{"compound": "Ca2Ni12As7", "space_group": "P-6", "method": "PBEsol", "resistivity ρ at 300 K [micro-ohm cm]": 87.0}
{"compound": "In3GaTe4", "space_group": "I-42m", "method": "r²SCAN+rVV10", "average volume per atom [Å³ per atom]": 31.0}
{"compound": "calcium zirconium oxide (CaZrO3)", "space_group": "R3c", "method": "r²SCAN", "remark": "signs depend on the cell's orientation", "ionic part of the EO coefficient r33 [pm/V]": 8.07, "ionic part of the EO coefficient r51 [pm/V]": 1.41, "ionic part of the EO coefficient r13 [pm/V]": 1.33, "ionic part of the EO coefficient r22 [pm/V]": -0.72}
{"compound": "SrAg2SiSe2S2", "space_group": "C2", "system": "mobile electrons", "method": "r²SCAN with spin–orbit coupling", "remark": "The undoped crystal's own electrons and holes change the coefficient by 10 μV/K or more up to 10¹⁸ per cm³ at 900 K, and the second set's often at heavier doping and lower temperature too. Those values hang on the gap, and on giving electrons and holes the same relaxation time. r2SCAN usually makes a gap too narrow. HSE06 gives these bands a gap of 1.35 eV", "S (900 K, doping 1e+18 cm⁻³) [uV/K]": -466, "S (900 K, doping 1e+19 cm⁻³) [uV/K]": -285, "S (900 K, doping 1e+20 cm⁻³) [uV/K]": -128}
{"compound": "PS2F", "space_group": "Pnna", "system": "at 300 K", "method": "r²SCAN+rVV10", "cubic anharmonic force as a percentage of the harmonic force at classical thermal displacements": 14, "percent of heat-carrying phonon scattering due to four-phonon processes": 26, "percent of lattice heat conduction due to interband phonon tunneling": 8}
{"compound": "BaPdS2", "space_group": "Cmcm", "method": "r²SCAN+rVV10", "vibrational free energy at 50 K [meV/atom]": 31, "vibrational free energy at 100 K [meV/atom]": 26, "vibrational free energy at 200 K [meV/atom]": 5, "vibrational free energy at 298 K [meV/atom]": -27, "vibrational free energy at 600 K [meV/atom]": -167, "vibrational free energy at 1000 K [meV/atom]": -411}
{"compound": "NiCo2SiO4", "space_group": "Cm", "system": "at a temperature of 600 K", "method": "r²SCAN+U", "median mean free path (MFP) of heat-conducting phonons [nm]": 14, "median group velocity of heat-carrying phonons [km/s]": 2.9, "median heat-carrier lifetime [ps]": 4.2}
{"compound": "PtSiSb", "space_group": "Pbca", "method": "HSE06 with spin–orbit coupling", "undoped electrical conductivity over relaxation time along the a axis at room temperature [×10¹⁸ per Ω m s]": 0.0017, "undoped electrical conductivity over relaxation time along the a axis at 600 K [×10¹⁸ per Ω m s]": 0.26, "undoped electrical conductivity over relaxation time along the a axis at 900 K [×10¹⁸ per Ω m s]": 1.7, "ratio of b-axis electrical conductivity to relaxation time at room temperature without doping [×10¹⁸ per Ω m s]": 0.0018, "ratio of b-axis electrical conductivity to relaxation time at 600 K without doping [×10¹⁸ per Ω m s]": 0.21, "ratio of b-axis electrical conductivity to relaxation time at 900 K without doping [×10¹⁸ per Ω m s]": 1.3}
{"compound": "ZnBeTe2", "space_group": "P-4m2", "method": "r²SCAN and r²SCAN+rVV10", "max. EO coefficient r_ij [pm/V]": 1.79, "(n³r)_max [pm/V]": 35.8, "highest n³r normalized by the relative permittivity in the field direction [pm/V]": 3.83}
{"compound": "SrBiO3", "space_group": "R-3c", "method": "r²SCAN", "remark": "has imaginary modes; without LO-TO splitting", "top zone-centre optical mode [cm⁻¹]": 490}
{"compound": "calcium amide (Ca(NH2)2)", "space_group": "P2_1/c", "method": "r²SCAN", "nearest-neighbour bond length d(N–H) [Å]": 1.02, "nearest-neighbour bond length d(Ca–N) [Å]": 2.45}
{"compound": "BaAlGeF", "space_group": "P4/nmm", "system": "hole carriers", "method": "r²SCAN with spin–orbit coupling", "remark": "The undoped crystal's own electrons and holes change the coefficient by 10 μV/K or more up to 10²⁰ per cm³ at 300 K, up to 10²¹ at 600 K and up to 10²¹ at 900 K, and the second set's often at heavier doping and lower temperature too. Those values hang on the overlap, and on giving electrons and holes the same relaxation time. r2SCAN can close a real gap. HSE06 gives these bands no gap", "S (600 K, doping 1e+18 cm⁻³) [uV/K]": 33, "S (600 K, doping 1e+19 cm⁻³) [uV/K]": 34, "S (600 K, doping 1e+20 cm⁻³) [uV/K]": 40, "S (600 K, doping 1e+21 cm⁻³) [uV/K]": 36}
{"compound": "BGSe (BaGa4Se7)", "space_group": "Pc", "method": "r²SCAN and r²SCAN+rVV10", "remark": "signs depend on the cell's orientation", "r33^el [pm/V]": -2.62, "r23^el [pm/V]": 1.39, "r51^el [pm/V]": 1.46, "r13^el [pm/V]": 1.39, "r42^el [pm/V]": 1.37, "r53^el [pm/V]": -0.77}
{"compound": "AgP3Se6", "space_group": "C2", "system": "mobile electrons", "method": "r²SCAN with spin–orbit coupling", "remark": "The undoped crystal's own electrons and holes change the coefficient by 10 μV/K or more up to 10¹⁸ per cm³ at 900 K, and the second set's often at heavier doping and lower temperature too. Those values hang on the gap, and on giving electrons and holes the same relaxation time. r2SCAN usually makes a gap too narrow. HSE06 gives these bands a gap of 1.38 eV", "S (900 K, doping 1e+18 cm⁻³) [uV/K]": -593, "S (900 K, doping 1e+19 cm⁻³) [uV/K]": -470, "S (900 K, doping 1e+20 cm⁻³) [uV/K]": -279, "S (900 K, doping 1e+21 cm⁻³) [uV/K]": -113}
{"compound": "RbLaO2", "space_group": "R-3m", "method": "r²SCAN", "high-frequency edge of the phonon DOS [cm⁻¹]": 476, "maximum ω_LO(Γ) [cm⁻¹]": 474, "arithmetic mean of the phonon frequencies [cm⁻¹]": 201, "Debye temperature Θ_D based on the mean phonon frequency ⟨ω⟩ [K]": 385, "largest gap in the phonon spectrum [cm⁻¹]": 0, "zero-point energy [meV/atom]": 37.3}
{"compound": "CaCuMnTe3", "space_group": "P21/m", "method": "r²SCAN+rVV10", "remark": "without LO-TO splitting", "top zone-centre optical mode [cm⁻¹]": 189}
{"compound": "cubic boron arsenide", "space_group": "F-43m", "method": "r²SCAN", "remark": "signs depend on the cell's orientation", "piezoelectric modulus d14 [pC/N]": -1.2}
{"compound": "LiCuO", "space_group": "I4/mmm", "system": "electrons", "method": "r²SCAN with spin–orbit coupling", "maximum S²σ/τ at 600 K for abs(S) ≥ 100 μV/K [×10¹⁰ W/(m K² s)]": 18}
{"compound": "AgSe2O5", "space_group": "C2/c", "method": "r²SCAN+rVV10", "nearest-neighbour bond length d(Se–O) [Å]": 1.67, "nearest-neighbour bond length d(Ag–O) [Å]": 2.12}
{"compound": "Ca4O3F2", "space_group": "C2/m", "method": "r²SCAN", "1D u_rms(Ca) at 298 K [Å]": 0.078, "1D u_rms(O) at 298 K [Å]": 0.082, "1D u_rms(F) at 298 K [Å]": 0.093}
{"compound": "Ba2RhNbO6", "space_group": "Fm-3m", "system": "at 600 K", "method": "r²SCAN", "cubic anharmonic force as a percentage of the harmonic force at classical thermal displacements": 20, "percent of heat-carrying phonon scattering due to four-phonon processes": 8, "percent of lattice heat conduction due to interband phonon tunneling": 10}
{"compound": "BaMn2(PO4)2", "space_group": "R-3", "system": "at a temperature of 300 K", "method": "r²SCAN+U", "cubic anharmonic force as a percentage of the harmonic force at classical thermal displacements": 14, "percent of heat-carrying phonon scattering due to four-phonon processes": 11, "percent of lattice heat conduction due to interband phonon tunneling": 12}
{"compound": "scandium tribromide (ScBr3)", "space_group": "R-3", "system": "mobile electrons", "method": "r²SCAN with spin–orbit coupling", "highest power factor normalised by the relaxation time at room temperature [×10¹⁰ W/(m K² s)]": 21, "highest power factor normalised by the relaxation time at 600 K [×10¹⁰ W/(m K² s)]": 24, "highest power factor normalised by the relaxation time at 900 K [×10¹⁰ W/(m K² s)]": 22}
{"compound": "C16H20FeN14S2", "space_group": "P-1", "system": "electrons", "method": "r²SCAN with spin–orbit coupling", "remark": "The electrons are so heavy that they may hop rather than move in bands, which the calculation assumes", "S (300 K, doping 1e+18 cm⁻³) [uV/K]": -726, "S (300 K, doping 1e+19 cm⁻³) [uV/K]": -527, "S (300 K, doping 1e+20 cm⁻³) [uV/K]": -327, "S (300 K, doping 1e+21 cm⁻³) [uV/K]": -115}
{"compound": "CsLaS2", "space_group": "R-3m", "method": "r²SCAN+rVV10", "E_form [eV per atom]": -2.19}
{"compound": "Hf2GaN", "space_group": "P6_3/mmc", "method": "PBEsol with spin–orbit coupling", "superconducting energy gap [meV]": 0.017, "λ_L [nm]": 58, "superconducting coherence length [nm]": 4900, "γ (with electron-phonon mass enhancement) [mJ/(K² mol of formula units)]": 3.9, "total density of states at E_F (spin up + spin down) [per eV per atom]": 0.31, "plasma energy ħω_p [eV]": 4.0}
{"compound": "Ag2ZnSiO4", "space_group": "Pc", "method": "r²SCAN", "specific heat c_v at 298 K [J g⁻¹ K⁻¹]": 0.410}
{"compound": "Ca5MnP4", "space_group": "Cm", "system": "at a temperature of 300 K", "method": "r²SCAN", "cubic anharmonic force as a percentage of the harmonic force at classical thermal displacements": 18, "percent of heat-carrying phonon scattering due to four-phonon processes": 8, "percent of lattice heat conduction due to interband phonon tunneling": 21}
{"compound": "BeGeAsP", "space_group": "I2_12_12_1", "system": "mobile electrons", "method": "HSE06 with spin–orbit coupling", "maximum S²σ/τ at room temperature for abs(S) ≥ 100 μV/K [×10¹⁰ W/(m K² s)]": 5.7, "maximum S²σ/τ at 600 K for abs(S) ≥ 100 μV/K [×10¹⁰ W/(m K² s)]": 26}
{"compound": "RbHTeOF4", "space_group": "C2/c", "method": "r²SCAN", "clamped-ion dielectric permittivity ε(∞)": 2.25, "ionic contribution to the dielectric constant": 3.49, "refr. index": 1.50, "linear birefringence": 0.043, "sub-bandgap reflectance": 0.040, "optical polarizability [Å³ per formula unit]": 9.23}
{"compound": "ZnGeF4", "space_group": "P-1", "method": "r²SCAN+rVV10 and r²SCAN", "Fröhlich coupling constant α for electrons": 4.37, "electron-polaron binding energy E_b [meV]": 192, "polaron-renormalized electron effective mass [m_0]": 2.4, "hole–LO-phonon Fröhlich coupling α_h": 8.90, "averaged LO-phonon energy E_LO [meV]": 41}
{"compound": "SrNb2V2O11", "space_group": "Cm", "system": "mobile electrons", "method": "r²SCAN with spin–orbit coupling", "S (900 K, doping 1e+18 cm⁻³) [uV/K]": -757, "S (900 K, doping 1e+19 cm⁻³) [uV/K]": -559, "S (900 K, doping 1e+20 cm⁻³) [uV/K]": -364, "S (900 K, doping 1e+21 cm⁻³) [uV/K]": -186}